DFT results

Q: What does r²SCAN give for In2HfBr6 (C2/m)?
A: The average of the 5 shortest interatomic distances from the In site is 3.371 Å.